First-principles data

compound  symmetry  case  theory  remark  result
NiAl  Pm-3m  randomly placed Sn atoms on Al sites, 25.0 per 100 lattice sites, or 50% of the Al sites  r²SCAN on PBEsol geometries  the lattice partly rebuilt itself on relaxing; a cell changed shape, which a film might not allow  rough proportion of the projected density of states (PDOS) at the Fermi energy due to nickel 77 %; rough proportion of the projected density of states (PDOS) at the Fermi energy due to aluminum 4 %; rough proportion of the projected density of states (PDOS) at the Fermi energy due to tin 19 %
amorphous solid Ti36Al54N10  -  amorphized by a melt-quench cycle  r²SCAN on PBEsol geometries  a learned potential made the glass  approx. PDOS_Ti(EF)/ΣPDOS(EF) 88 %; approx. PDOS_Al(EF)/ΣPDOS(EF) 10 %; approx. PDOS_N(EF)/ΣPDOS(EF) 2 %
amorphous Mo72Si18O10  -  melt-quenched  r²SCAN on PBEsol geometries  a learned potential made the glass  approx. PDOS_Mo(EF)/ΣPDOS(EF) 97 %; approx. PDOS_Si(EF)/ΣPDOS(EF) 2 %; approx. PDOS_O(EF)/ΣPDOS(EF) 2 %
amorphous solid Ti48W12N40  -  amorphized by a melt-quench cycle  r²SCAN on PBEsol geometries  a learned potential made the glass  approx. PDOS_Ti(EF)/ΣPDOS(EF) 75 %; approx. PDOS_W(EF)/ΣPDOS(EF) 19 %; approx. PDOS_N(EF)/ΣPDOS(EF) 6 %